DFT results

We ran optB86b-vdW on r2SCAN geometries on vacancy-mediated migration of Ru in cubic Ag in #225 (substitutional on the Ag site, paired with V_Ag) and found that its magnetic moment of Ru in the lowest-energy state is 0 μ_B.